First-principles data

BaCaIrGa (space group R3m, No. 160); r2SCAN+rVV10; formation enthalpy: -0.46 eV/atom